Relaxed structures from a DFT study of these cases:
- an O vacancy with added F near the interface of monoclinic HfO2(001) on amorphous SiO2
- an O vacancy near the interface of monoclinic HfO2(001) on amorphous SiO2

They can include metastable forms and reference structures, such as a clean host or a free molecule. Learned potentials proposed many of the starting structures, and made any amorphous part.

A periodic cell (FHf50O177Si39, charge +1), relaxed in HSE06:
267
Lattice="11.4649 0 0 0.1224 11.5557 0 0 0 26.6217" pbc="T T T"
O 0.526 4.082 0.044
O 10.48 1.839 0.097
O 2.874 8.645 0.081
O 7.932 8.848 0.104
O 3.437 11.321 0.094
O 1.194 6.728 0.223
O 6.114 4.148 0.301
O 2.764 2.296 0.504
O 9.63 5.283 0.543
O 0.58 9.298 0.505
O 7.444 0.268 0.606
Hf 5.679 11.409 0.643
O 5.464 7.016 0.731
Hf 3.555 6.781 0.9
Hf 9.985 9.019 0.961
Hf 0.766 2.235 1.211
Hf 7.72 4.499 1.23
Hf 9.106 0.803 1.396
Hf 4.687 3.191 1.374
Hf 2.387 10.097 1.544
Hf 0.112 5.586 1.58
Hf 6.804 8.009 1.667
O 1.173 0.316 1.777
O 8.281 2.699 1.808
O 3.585 4.917 1.753
O 5.818 9.741 1.874
O 10.612 7.357 2.003
O 5.441 1.458 2.356
O 10.102 10.701 2.393
O 0.881 3.776 2.539
O 7.722 6.176 2.456
O 3.256 8.351 2.559
O 10.797 1.752 2.733
O 8.595 8.678 2.711
O 6.276 4.033 2.819
O 3.816 10.962 2.797
O 1.627 6.266 2.851
O 3.508 2.857 3.215
O 10.304 5.123 3.235
O 8.115 0.568 3.275
O 1.219 9.739 3.265
O 5.86 7.588 3.477
Hf 0.188 0.002 3.639
Hf 7.113 2.299 3.669
Hf 2.595 4.625 3.685
Hf 9.469 6.974 3.694
Hf 4.804 9.352 3.735
Hf 3.939 1.06 4.017
Hf 10.827 3.359 4.144
Hf 1.74 7.937 4.119
Hf 8.635 10.311 4.084
Hf 6.287 5.699 4.159
O 1.903 0.799 4.411
O 8.824 3.046 4.507
O 4.292 5.398 4.48
O 6.623 10.039 4.455
O 11.194 7.574 4.565
O 5.828 1.326 5.031
O 10.511 10.561 5.042
O 1.273 3.647 5.102
O 8.184 5.94 5.113
O 3.611 8.259 5.155
O 11.12 1.476 5.337
O 6.57 3.789 5.383
O 2.039 6.083 5.428
O 8.916 8.395 5.359
O 4.347 10.727 5.352
O 3.56 2.06 5.892
O 1.333 8.983 5.92
O 8.248 11.313 5.919
O 10.467 4.389 5.959
O 5.925 6.61 6.041
Hf 1.562 1.75 6.27
Hf 8.449 4.068 6.329
Hf 10.818 8.645 6.317
Hf 6.25 10.976 6.282
Hf 3.903 6.367 6.365
Hf 9.865 0.442 6.697
Hf 5.28 2.762 6.701
Hf 3.074 9.668 6.732
Hf 0.745 5.069 6.771
Hf 7.667 7.364 6.771
O 2.097 11.458 7.041
O 8.928 2.252 7.139
O 4.327 4.542 7.144
O 6.687 9.141 7.109
O 11.285 6.865 7.223
O 10.838 10.304 7.639
O 6.17 1.066 7.66
O 1.612 3.365 7.72
O 8.536 5.667 7.768
O 3.962 7.972 7.762
O 4.751 10.531 7.937
O 0.061 1.314 7.954
O 6.976 3.639 7.994
O 9.325 8.214 8.006
O 2.415 5.923 8.057
O 8.783 0.106 8.523
O 4.23 2.436 8.527
O 1.978 9.318 8.518
O 11.111 4.717 8.624
O 6.622 7.041 8.669
Hf 7.86 1.889 8.896
Hf 5.629 8.815 8.928
Hf 1.051 11.132 8.86
Hf 3.275 4.204 8.961
Hf 10.205 6.524 9.009
Hf 4.662 0.608 9.28
Hf 9.344 9.859 9.328
Hf 0.105 2.903 9.373
Hf 7.038 5.214 9.413
Hf 2.456 7.569 9.431
O 2.662 0.281 9.663
O 7.366 9.512 9.75
O 9.583 2.487 9.877
O 5.034 4.905 9.859
O 0.486 7.113 9.917
O 11.221 10.141 10.192
O 6.542 0.852 10.261
O 1.945 3.227 10.331
O 8.897 5.455 10.422
O 4.377 7.733 10.384
O 0.419 1.011 10.548
O 7.288 3.316 10.545
O 5.113 10.218 10.519
O 2.768 5.588 10.673
O 9.64 7.95 10.665
O 4.263 1.659 11.055
O 2.082 8.803 11.13
O 8.938 10.938 11.144
O 11.19 3.9 11.309
Hf 2.277 1.212 11.526
O 6.648 6.144 11.489
Hf 9.151 3.63 11.607
Hf 4.659 5.91 11.632
Hf 7.045 10.417 11.616
Hf 0.108 8.267 11.688
Hf 6.076 2.194 11.798
Hf 10.726 11.534 11.829
Hf 3.832 9.448 11.902
Hf 1.488 4.631 12.011
Hf 8.451 7.029 12.118
O 2.995 11.128 12.309
O 7.517 8.702 12.426
O 4.951 3.869 12.513
O 1.395 6.828 12.613
O 11.011 9.844 12.7
O 9.598 1.663 12.781
O 7.167 0.655 12.869
O 2.455 2.921 12.851
O 7.569 3.052 13.049
O 10.422 7.109 13.039
O 3.963 7.649 12.987
O 0.681 0.654 13.142
O 9.158 5.032 13.054
O 5.433 10.484 13.079
O 3.167 5.338 13.328
Si 3.924 3.107 13.549
O 4.723 1.589 13.567
Si 8.211 1.682 13.639
F 0.136 4.918 13.64
Si 2.668 6.86 13.613
Si 10.079 5.861 14.123
Si 5.008 0.048 14.217
O 1.589 9.811 14.274
Si 0.832 11.282 14.459
O 8.647 6.795 14.6
O 3.902 11.037 15.049
O 10.789 11.031 15.046
O 3.814 3.425 15.083
O 2.282 7.405 15.083
O 8.187 1.654 15.257
O 6.113 0.246 15.361
O 10.459 5.324 15.629
Si 1.617 8.806 15.561
O 1.516 0.405 15.71
O 8.995 9.165 15.747
Si 8.466 7.645 15.974
O 11.541 8.668 16.011
Si 10.41 9.848 16.09
Si 6.877 1.364 16.224
Si 2.908 11.131 16.301
O 5.987 2.717 16.411
Si 4.587 3.546 16.486
O 6.94 7.689 16.453
O 4.762 5.133 16.693
O 2.475 9.603 16.687
Si 10.427 5.801 17.189
O 9.285 6.947 17.195
O 3.45 0.332 17.542
O 3.559 2.97 17.575
O 0.394 6.438 17.558
O 4.703 7.66 17.633
O 10.398 10.484 17.551
O 7.211 0.752 17.675
Si 6.212 8.251 17.786
O 6.455 9.836 17.816
Si 4.337 6.1 17.923
O 10.161 4.669 18.345
O 2.797 5.958 18.298
Si 3.126 1.667 18.41
Si 7.094 11.043 18.691
O 1.559 1.658 18.76
Si 1.352 6.354 18.854
O 5.235 5.558 19.145
Si 10.145 10.643 19.128
O 6.766 7.68 19.207
O 8.537 10.701 19.354
O 10.779 0.419 19.61
O 1.412 7.762 19.613
O 4.051 1.669 19.711
Si 10.842 4.397 19.827
O 5.995 11.309 19.84
O 0.759 5.238 19.856
O 10.821 9.402 19.918
Si 0.483 1.47 19.962
Si 6.277 6.385 20.045
O 11.181 2.863 20.127
O 7.531 5.451 20.37
Si 0.798 8.939 20.503
O 1.889 10.145 20.483
Si 4.911 0.729 20.693
O 9.903 4.847 21.063
O 1.31 1.003 21.291
O 5.488 6.752 21.42
O 5.956 1.663 21.485
Si 8.415 4.992 21.637
Si 2.3 11.217 21.64
O 3.909 11.503 21.594
O 5.27 4.139 21.949
O 0.598 8.481 22.046
O 7.799 3.576 22.2
Si 6.299 2.959 22.366
Si 5.055 5.644 22.518
O 8.342 6.171 22.766
O 3.558 5.774 23.049
O 1.802 10.567 23.059
Si 0.788 9.319 23.413
O 6.004 5.801 23.82
O 6.043 2.436 23.887
O 10.822 9.828 23.943
Si 7.382 6.58 24.02
O 10.118 0.699 24.326
O 1.686 4.711 24.345
O 7.095 8.141 24.268
O 11.248 2.975 24.408
Si 3.213 5.165 24.517
O 8.303 10.369 24.468
O 3.508 1.411 24.578
O 1.331 8.365 24.597
O 10.672 5.474 24.765
Si 9.82 10.753 24.785
Si 4.785 2.412 24.877
O 4.114 3.868 24.9
Si 0.323 4.356 25.057
Si 11.082 1.607 25.2
Si 7.278 9.403 25.279
O 8.104 6.008 25.363
O 1.112 1.065 25.681
O 3.462 6.214 25.664
O 5.954 10.205 25.689
Si 9.661 6.192 25.792
Si 2.748 1.086 25.974
O 10.126 7.697 26.015
Si 1.376 8.204 26.193
O 5.184 1.821 26.355
O 9.969 10.756 26.405

A periodic cell (FHf50O177Si39, charge +1), relaxed in HSE06:
267
Lattice="11.4649 0 0 0.1224 11.5557 0 0 0 26.6217" pbc="T T T"
O 10.492 1.841 0.109
O 0.53 4.086 0.053
O 2.881 8.649 0.09
O 7.942 8.844 0.109
O 3.448 11.328 0.098
O 1.191 6.738 0.221
O 6.144 4.154 0.311
O 2.78 2.301 0.517
O 9.636 5.298 0.535
O 0.59 9.309 0.513
O 7.453 0.268 0.622
Hf 5.688 11.41 0.663
O 5.467 7.02 0.751
Hf 3.557 6.788 0.926
Hf 9.999 9.02 0.97
Hf 0.781 2.239 1.219
Hf 7.747 4.497 1.245
Hf 9.121 0.797 1.403
Hf 4.713 3.198 1.384
Hf 0.126 5.592 1.583
Hf 2.402 10.103 1.55
Hf 6.821 8.004 1.674
O 1.189 0.319 1.784
O 8.303 2.695 1.82
O 3.607 4.915 1.761
O 5.845 9.739 1.888
O 10.628 7.36 2.012
O 5.464 1.461 2.367
O 10.123 10.699 2.405
O 0.903 3.782 2.545
O 7.742 6.175 2.468
O 3.278 8.359 2.568
O 10.817 1.754 2.742
O 8.614 8.676 2.724
O 6.298 4.032 2.828
O 1.657 6.274 2.841
O 3.845 10.967 2.792
O 3.534 2.86 3.227
O 10.322 5.122 3.237
O 8.137 0.564 3.286
O 1.242 9.742 3.276
O 5.883 7.588 3.49
Hf 0.209 0.004 3.648
Hf 7.139 2.297 3.677
Hf 2.616 4.626 3.689
Hf 9.491 6.973 3.706
Hf 4.829 9.353 3.74
Hf 3.965 1.061 4.022
Hf 1.761 7.938 4.126
Hf 8.661 10.308 4.094
Hf 10.853 3.359 4.151
Hf 6.312 5.699 4.169
O 1.93 0.799 4.414
O 8.851 3.043 4.514
O 4.316 5.401 4.483
O 6.649 10.035 4.464
O 11.219 7.568 4.575
O 5.855 1.322 5.039
O 1.299 3.645 5.106
O 8.211 5.936 5.125
O 10.537 10.559 5.052
O 3.635 8.257 5.162
O 11.146 1.472 5.342
O 6.599 3.784 5.386
O 2.06 6.081 5.425
O 8.946 8.39 5.381
O 4.371 10.725 5.353
O 3.59 2.055 5.901
O 1.358 8.974 5.931
O 8.275 11.308 5.929
O 10.494 4.387 5.966
O 5.954 6.606 6.053
Hf 1.59 1.748 6.273
Hf 8.479 4.062 6.336
Hf 10.848 8.629 6.338
Hf 6.277 10.968 6.288
Hf 3.927 6.372 6.364
Hf 9.896 0.429 6.703
Hf 5.317 2.753 6.701
Hf 3.101 9.668 6.737
Hf 0.768 5.072 6.781
Hf 7.696 7.356 6.787
O 2.12 11.453 7.043
O 8.962 2.244 7.143
O 4.366 4.541 7.137
O 6.713 9.132 7.113
O 11.303 6.857 7.242
O 10.868 10.292 7.65
O 6.206 1.06 7.664
O 1.646 3.364 7.721
O 8.568 5.66 7.781
O 3.992 7.971 7.769
O 4.779 10.529 7.934
O 0.093 1.309 7.957
O 7.014 3.634 7.993
O 2.45 5.925 8.044
O 9.351 8.2 8.047
O 8.82 0.093 8.529
O 4.273 2.435 8.531
O 2.01 9.318 8.525
O 11.148 4.71 8.637
O 6.66 7.037 8.689
Hf 7.895 1.876 8.895
Hf 3.332 4.209 8.938
Hf 5.662 8.81 8.933
Hf 1.073 11.125 8.867
Hf 10.224 6.513 9.06
Hf 4.688 0.601 9.279
Hf 0.146 2.894 9.368
Hf 7.097 5.204 9.419
Hf 2.486 7.569 9.433
Hf 9.37 9.847 9.353
O 2.688 0.278 9.661
O 7.387 9.533 9.743
O 9.631 2.464 9.882
O 5.092 4.904 9.865
O 0.521 7.108 9.916
O 11.251 10.132 10.207
O 6.568 0.841 10.26
O 2.004 3.215 10.313
O 8.942 5.39 10.425
O 4.415 7.731 10.394
O 7.319 3.292 10.53
O 5.125 10.222 10.513
O 0.449 1.005 10.556
O 2.829 5.585 10.632
O 9.682 7.908 10.754
O 4.293 1.633 11.063
O 2.105 8.786 11.139
O 8.96 10.947 11.148
O 11.254 3.904 11.316
Hf 2.308 1.19 11.53
O 6.701 6.133 11.546
Hf 9.19 3.617 11.585
Hf 4.715 5.915 11.63
Hf 7.047 10.466 11.598
Hf 0.119 8.248 11.699
Hf 6.104 2.198 11.794
Hf 10.747 11.523 11.84
Hf 1.591 4.589 11.929
Hf 3.858 9.44 11.905
Hf 8.395 7.062 12.343
O 2.998 11.107 12.316
O 7.492 8.756 12.403
O 4.98 3.859 12.499
O 1.412 6.773 12.573
O 11.005 9.82 12.706
O 9.619 1.649 12.794
O 2.495 2.903 12.841
O 7.181 0.674 12.873
O 7.597 3.068 13.032
O 3.975 7.649 12.99
O 9.336 4.904 13.122
O 5.436 10.502 13.079
O 0.69 0.644 13.153
O 10.492 7.068 13.177
O 3.213 5.333 13.287
Si 3.959 3.107 13.547
O 4.738 1.592 13.584
Si 8.229 1.701 13.643
Si 2.681 6.842 13.585
F 0.352 4.802 13.722
Si 10.408 5.672 14.019
Si 5.012 0.049 14.231
O 1.588 9.807 14.264
O 8.242 6.889 14.391
Si 0.822 11.271 14.469
O 2.253 7.382 15.046
O 10.777 11.019 15.046
O 3.848 3.477 15.068
O 3.905 11.038 15.064
O 8.182 1.676 15.262
O 6.12 0.25 15.37
Si 1.595 8.788 15.537
O 10.463 5.376 15.59
O 8.956 9.13 15.599
O 1.505 0.387 15.722
Si 8.272 7.66 15.798
O 11.515 8.645 15.96
Si 10.353 9.793 16.029
Si 6.876 1.376 16.232
Si 2.895 11.107 16.307
O 5.984 2.728 16.423
O 6.793 7.807 16.398
Si 4.587 3.562 16.492
O 4.755 5.141 16.75
O 2.453 9.574 16.671
O 9.078 6.902 17.011
Si 10.293 5.858 17.144
O 3.527 2.951 17.53
O 10.274 10.366 17.514
O 3.414 0.305 17.563
O 0.202 6.563 17.601
O 4.603 7.686 17.644
O 7.198 0.76 17.685
Si 6.114 8.286 17.774
Si 4.229 6.128 17.927
O 6.358 9.871 17.854
O 2.655 5.982 18.158
O 10.05 4.689 18.266
Si 3.084 1.667 18.388
O 1.513 1.679 18.717
Si 7.046 11.062 18.708
Si 1.245 6.369 18.816
Si 10.085 10.595 19.09
O 5.038 5.623 19.226
O 6.69 7.666 19.168
O 8.485 10.685 19.365
O 10.747 0.381 19.499
O 3.997 1.702 19.697
Si 10.748 4.382 19.738
O 1.374 7.726 19.654
O 0.685 5.191 19.764
Si 0.409 1.462 19.886
O 10.775 9.379 19.909
O 5.959 11.357 19.86
O 11.06 2.837 20.022
Si 6.18 6.408 20.045
O 7.423 5.441 20.331
Si 0.751 8.927 20.508
O 1.837 10.136 20.47
Si 4.847 0.765 20.691
O 9.825 4.856 20.975
O 1.218 1.004 21.233
O 5.873 1.7 21.502
O 5.475 6.803 21.458
Si 8.349 5.003 21.579
Si 2.227 11.236 21.609
O 3.832 11.536 21.572
O 5.242 4.181 21.977
O 0.556 8.488 22.057
O 7.765 3.585 22.166
Si 6.263 2.987 22.371
Si 5.042 5.687 22.548
O 8.305 6.184 22.709
O 1.741 10.6 23.04
O 3.548 5.81 23.085
Si 0.76 9.333 23.418
O 6 5.834 23.843
O 6.052 2.461 23.897
Si 7.391 6.601 23.996
O 10.794 9.819 23.964
O 10.13 0.702 24.337
O 7.117 8.164 24.257
O 11.242 2.983 24.418
O 1.704 4.688 24.36
Si 3.219 5.172 24.544
O 8.29 10.403 24.493
O 3.522 1.427 24.589
O 1.338 8.396 24.6
O 10.702 5.493 24.765
Si 9.813 10.766 24.803
Si 4.8 2.426 24.893
O 4.133 3.884 24.925
Si 0.332 4.358 25.065
Si 11.091 1.614 25.21
O 8.136 6.025 25.321
Si 7.281 9.411 25.29
O 1.125 1.081 25.689
O 3.455 6.219 25.693
O 5.952 10.199 25.712
Si 9.679 6.207 25.782
Si 2.762 1.097 25.983
O 10.142 7.711 26.02
Si 1.383 8.216 26.196
O 5.202 1.828 26.367
O 9.971 10.766 26.423

A periodic cell (FHf50O177Si39, net moment 1 μB), relaxed in HSE06:
267
Lattice="11.4649 0 0 0.1224 11.5557 0 0 0 26.6217" pbc="T T T"
O 10.497 1.842 0.107
O 0.528 4.091 0.052
O 2.874 8.655 0.086
O 7.939 8.842 0.101
O 3.453 11.334 0.09
O 1.181 6.742 0.207
O 6.16 4.162 0.31
O 2.78 2.309 0.511
O 9.632 5.306 0.521
O 0.586 9.316 0.512
O 7.455 0.27 0.62
Hf 5.689 11.416 0.678
O 5.454 7.028 0.755
Hf 3.544 6.794 0.94
Hf 9.996 9.025 0.973
Hf 0.784 2.244 1.223
Hf 7.758 4.498 1.253
Hf 9.123 0.801 1.409
Hf 4.727 3.205 1.391
Hf 2.406 10.111 1.55
Hf 0.126 5.597 1.584
Hf 6.82 8.002 1.676
O 1.194 0.327 1.776
O 8.313 2.697 1.818
O 3.614 4.914 1.751
O 5.854 9.742 1.884
O 10.624 7.362 2.001
O 5.47 1.461 2.362
O 10.126 10.702 2.398
O 0.906 3.789 2.541
O 7.744 6.178 2.467
O 3.285 8.369 2.559
O 10.822 1.758 2.739
O 8.615 8.68 2.717
O 6.303 4.03 2.828
O 1.675 6.284 2.811
O 3.856 10.975 2.779
O 3.544 2.868 3.223
O 10.325 5.129 3.23
O 8.145 0.57 3.285
O 1.25 9.753 3.268
O 5.89 7.595 3.49
Hf 0.215 0.014 3.653
Hf 7.147 2.303 3.691
Hf 2.619 4.633 3.688
Hf 9.492 6.982 3.711
Hf 4.837 9.362 3.742
Hf 3.971 1.067 4.028
Hf 1.768 7.944 4.124
Hf 8.666 10.311 4.1
Hf 10.855 3.365 4.159
Hf 6.318 5.702 4.178
O 1.937 0.808 4.403
O 8.855 3.051 4.513
O 4.322 5.406 4.469
O 6.654 10.046 4.456
O 11.224 7.579 4.557
O 5.864 1.331 5.036
O 10.545 10.569 5.044
O 1.305 3.654 5.097
O 8.22 5.944 5.125
O 3.641 8.267 5.148
O 11.155 1.481 5.336
O 4.38 10.738 5.343
O 6.608 3.793 5.388
O 2.063 6.089 5.394
O 8.952 8.398 5.37
O 3.598 2.061 5.896
O 1.364 8.979 5.917
O 8.283 11.31 5.927
O 10.498 4.387 5.964
O 5.957 6.605 6.049
Hf 1.596 1.76 6.279
Hf 10.852 8.635 6.337
Hf 6.284 10.972 6.295
Hf 8.481 4.07 6.355
Hf 3.925 6.373 6.361
Hf 9.905 0.436 6.712
Hf 5.322 2.763 6.716
Hf 3.105 9.679 6.736
Hf 0.778 5.08 6.783
Hf 7.697 7.359 6.798
O 2.132 11.468 7.029
O 8.968 2.248 7.136
O 4.37 4.544 7.125
O 6.714 9.133 7.095
O 11.3 6.86 7.217
O 10.878 10.294 7.64
O 6.216 1.06 7.662
O 1.65 3.368 7.707
O 3.998 7.978 7.746
O 8.572 5.663 7.787
O 0.103 1.311 7.95
O 4.787 10.536 7.927
O 7.02 3.635 8
O 2.452 5.934 7.996
O 9.355 8.207 8.029
O 8.834 0.098 8.524
O 4.282 2.442 8.531
O 2.016 9.346 8.498
O 11.167 4.724 8.633
O 6.667 7.046 8.686
Hf 7.905 1.885 8.903
Hf 5.661 8.819 8.941
Hf 1.09 11.137 8.868
Hf 3.338 4.223 8.953
Hf 10.227 6.522 9.059
Hf 4.709 0.608 9.289
Hf 0.168 2.907 9.38
Hf 2.5 7.58 9.419
Hf 9.379 9.845 9.351
Hf 7.091 5.219 9.467
O 2.712 0.281 9.654
O 7.395 9.547 9.72
O 5.086 4.891 9.842
O 9.649 2.451 9.87
O 0.504 7.166 9.876
O 11.26 10.139 10.197
O 6.598 0.847 10.259
O 2.042 3.198 10.287
O 8.98 5.386 10.438
O 4.412 7.797 10.366
O 7.346 3.288 10.537
O 2.756 5.743 10.545
O 5.151 10.255 10.51
O 0.475 0.998 10.551
O 9.674 7.912 10.736
O 4.328 1.634 11.076
O 2.1 8.806 11.119
O 8.975 10.936 11.147
O 11.3 3.85 11.304
Hf 2.333 1.189 11.534
O 6.714 6.059 11.509
Hf 9.25 3.608 11.581
Hf 4.636 5.814 11.644
Hf 7.059 10.457 11.592
Hf 0.123 8.245 11.685
Hf 6.141 2.202 11.812
Hf 10.768 11.515 11.83
Hf 1.71 4.609 11.907
Hf 3.871 9.419 11.878
Hf 8.368 7.018 12.319
O 3.027 11.102 12.315
O 7.484 8.726 12.351
O 5.057 3.812 12.618
O 1.409 6.827 12.606
O 11.024 9.816 12.707
O 9.652 1.611 12.808
O 7.202 0.657 12.882
O 2.531 2.848 12.865
O 7.652 3.049 13.035
O 3.972 7.673 12.999
O 9.39 4.859 13.143
O 5.462 10.457 13.089
O 0.705 0.63 13.151
O 10.479 7.051 13.164
O 3.209 5.364 13.313
O 4.757 1.525 13.62
Si 8.26 1.677 13.644
Si 3.985 3.026 13.572
Si 2.684 6.877 13.602
F 0.426 4.793 13.72
Si 10.491 5.644 13.981
Si 5.155 11.544 14.246
O 1.598 9.803 14.283
O 8.158 6.885 14.354
Si 0.836 11.267 14.467
O 3.83 3.432 15.086
O 2.271 7.388 15.084
O 3.937 10.968 15.097
O 10.793 11.016 15.062
O 8.192 1.653 15.268
O 6.143 0.201 15.388
O 10.51 5.394 15.567
Si 1.594 8.786 15.554
O 8.958 9.107 15.558
O 1.535 0.394 15.708
Si 8.248 7.646 15.754
O 11.509 8.631 15.96
Si 10.346 9.774 16.01
Si 6.883 1.351 16.229
Si 2.902 11.095 16.311
O 5.983 2.701 16.423
O 6.785 7.825 16.391
Si 4.589 3.543 16.491
O 4.758 5.127 16.744
O 2.422 9.582 16.707
O 9.052 6.875 16.967
Si 10.29 5.86 17.111
O 10.232 10.332 17.504
O 3.421 0.306 17.565
O 3.541 2.957 17.558
O 0.172 6.586 17.619
O 4.594 7.677 17.635
O 7.203 0.752 17.696
Si 6.103 8.284 17.766
Si 4.216 6.119 17.908
O 6.34 9.868 17.873
O 2.638 5.979 18.133
O 10.049 4.68 18.231
Si 3.084 1.664 18.388
O 1.508 1.677 18.704
Si 7.041 11.057 18.716
Si 1.234 6.363 18.808
Si 10.074 10.576 19.077
O 5.007 5.62 19.223
O 6.678 7.654 19.158
O 8.478 10.673 19.378
O 10.745 0.363 19.471
O 3.978 1.692 19.711
Si 10.736 4.371 19.704
O 0.678 5.171 19.745
O 1.378 7.707 19.668
Si 0.398 1.452 19.864
O 10.776 9.366 19.9
O 5.959 11.36 19.874
O 11.04 2.824 19.996
Si 6.158 6.399 20.032
O 7.398 5.425 20.314
Si 0.748 8.916 20.505
O 1.835 10.126 20.466
Si 4.838 0.762 20.699
O 9.809 4.851 20.939
O 1.204 0.996 21.214
O 5.464 6.802 21.449
O 5.858 1.702 21.511
Si 8.337 5.003 21.557
Si 2.216 11.232 21.601
O 3.823 11.528 21.578
O 5.235 4.184 21.981
O 0.548 8.487 22.056
O 7.759 3.587 22.156
Si 6.258 2.991 22.374
Si 5.038 5.692 22.549
O 8.297 6.194 22.676
O 1.726 10.604 23.032
O 3.547 5.82 23.09
Si 0.747 9.336 23.415
O 6.005 5.847 23.833
O 6.059 2.469 23.901
O 10.778 9.823 23.95
Si 7.398 6.616 23.975
O 7.119 8.178 24.242
O 10.132 0.707 24.334
O 11.24 2.988 24.418
O 1.71 4.68 24.36
O 8.283 10.415 24.491
O 3.528 1.44 24.588
Si 3.22 5.18 24.552
O 1.33 8.407 24.597
O 10.713 5.502 24.757
Si 9.807 10.772 24.801
Si 4.806 2.436 24.9
O 4.146 3.897 24.922
Si 0.334 4.362 25.065
Si 11.095 1.617 25.21
O 8.15 6.036 25.289
Si 7.276 9.419 25.289
O 1.13 1.081 25.674
O 3.45 6.228 25.698
O 5.949 10.206 25.712
Si 9.686 6.218 25.772
Si 2.765 1.104 25.981
O 10.145 7.722 26.008
Si 1.376 8.223 26.195
O 5.208 1.839 26.37
O 9.971 10.768 26.417
